Calculated properties

rhombohedral Cd2Mg2S3Te [R3m], As_Te, substituted fraction x = 1/4 | DFT-PBEsol | substitution energy E_sub: 1.41 eV